Ba2Zn2Sb2O (P63/mmc)
functional: r2SCAN+rVV10
mean Bader basin volume (Ba): 26.9 Å³
mean Bader basin volume (Zn): 16.5 Å³
mean Bader basin volume (Sb): 40.7 Å³
mean Bader basin volume (O): 14.2 Å³

Rb2CoAgH6 (P-3m1)
functional: r2SCAN
mean Bader basin volume (Rb): 29.3 Å³
mean Bader basin volume (Co): 10.8 Å³
mean Bader basin volume (Ag): 23.6 Å³
mean Bader basin volume (H): 9.7 Å³

Ge3SCl4 (Cc)
functional: r2SCAN+rVV10
mean Bader basin volume (Ge): 20.7 Å³
mean Bader basin volume (S): 29.1 Å³
mean Bader basin volume (Cl): 29.8 Å³

Ti3Se4 (C2/m)
functional: r2SCAN
mean Bader basin volume (Ti): 10.6 Å³
mean Bader basin volume (Se): 27.3 Å³